DFT results

Task: estimate the a learned potential, harmonic, on a structure that the potential relaxed and DFT didn't result for brownmillerite-type Sr₂In₂O₅.
Answer: MLIP-predicted lowest ω_opt(Γ) (< 0 if imaginary) 85 cm⁻¹, ω_max(Γ) (MLIP, no LO-TO splitting) 717 cm⁻¹, lowest phonon frequency at cell-doubling wavevectors from a machine-learning potential (negative if imaginary) 51 cm⁻¹, MLIP minimum phonon frequency ω_min (negative if imaginary, otherwise 0) 0 cm⁻¹, upper limit of the phonon spectrum predicted by an ML potential 717 cm⁻¹ and average phonon frequency from a machine-learning interatomic potential 284 cm⁻¹

Task: estimate the a learned potential, harmonic, on a structure that the potential relaxed and DFT didn't result for HfBi in Cmcm.
Answer: MLIP-predicted lowest ω_opt(Γ) (< 0 if imaginary) 36 cm⁻¹, ω_max(Γ) (MLIP, no LO-TO splitting) 163 cm⁻¹, lowest phonon frequency at cell-doubling wavevectors from a machine-learning potential (negative if imaginary) 20 cm⁻¹, MLIP minimum phonon frequency ω_min (negative if imaginary, otherwise 0) 0 cm⁻¹, upper limit of the phonon spectrum predicted by an ML potential 164 cm⁻¹ and average phonon frequency from a machine-learning interatomic potential 104 cm⁻¹

Q: What does a learned potential, harmonic, on a structure that the potential relaxed and DFT didn't give for Sc2AgHg in Fm-3m?
A: The MLIP-predicted lowest ω_opt(Γ) (< 0 if imaginary) is 63 cm⁻¹, the ω_max(Γ) (MLIP, no LO-TO splitting) is 208 cm⁻¹, the lowest phonon frequency at cell-doubling wavevectors from a machine-learning potential (negative if imaginary) is -14 cm⁻¹, the MLIP minimum phonon frequency ω_min (negative if imaginary, otherwise 0) is -14 cm⁻¹ and the upper limit of the phonon spectrum predicted by an ML potential is 232 cm⁻¹.